With DFT (PBEsol), we obtain for diffusion of the As interstitial or interstitialcy along the Σ5 (210)[001] symmetric tilt grain boundary in diamond-cubic Si (charge 0) (remark: not checked against measurements) a segregation energy from the same defect in bulk Si (negative if bound) of -1.46 eV.